Calculated properties

1. freestanding (110)-oriented monoclinic ZrO$_2$ (P21/c) thin film with a thickness of 8 cation layers, after adsorption of 5 H$_2$O per 39 Å² on each of the two surfaces: r2SCAN+rVV10 (remark: not checked against measurements) out-of-plane distance between metal-ion layers 1 and 2, numbered from each free surface and averaged over the two 1.563 Å, out-of-plane distance between metal-ion layers 2 and 3, numbered from each free surface and averaged over the two 2.082 Å, out-of-plane distance between metal-ion layers 3 and 4, numbered from each free surface and averaged over the two 1.548 Å, out-of-plane distance between metal-ion layers 4 and 5, numbered from each free surface and averaged over the two 2.101 Å
2. Pca2_1 Hf$_{0.5}$Zr$_{0.5}$O$_2$ (110) slab in vacuum (8 cation layers), [001] polar axis, layer-by-layer Hf/Zr ordering, biaxial strain ε = -3%, adsorbate-free: r2SCAN+rVV10 (remark: not checked against measurements; it may have no barrier to the lower form; only metastable) out-of-plane distance between metal-ion layers 1 and 2, numbered from each free surface and averaged over the two 1.399 Å, out-of-plane distance between metal-ion layers 2 and 3, numbered from each free surface and averaged over the two 2.206 Å, out-of-plane distance between metal-ion layers 3 and 4, numbered from each free surface and averaged over the two 1.576 Å, out-of-plane distance between metal-ion layers 4 and 5, numbered from each free surface and averaged over the two 2.114 Å
3. Pca2_1 HfO$_2$ (001) slab in vacuum (6 cation layers), polar direction [001], NH$_3$ taken up on top and bottom (2 each per 26 Å² cell), faces identified by the polarization of the freshly cut slab: r2SCAN+rVV10 (remark: not checked against measurements; the film left that phase as it relaxed, and what it became depends on the search) cation-plane spacing d(1–2), numbered inwards from the face at the positive end of the polarisation 2.264 Å, cation-plane spacing d(2–3), numbered inwards from the face at the positive end of the polarisation 2.823 Å, cation-plane spacing d(3–4), numbered inwards from the face at the positive end of the polarisation 2.288 Å, cation-plane spacing d(4–5), numbered inwards from the face at the positive end of the polarisation 2.823 Å, cation-plane spacing d(5–6), numbered inwards from the face at the positive end of the polarisation 2.264 Å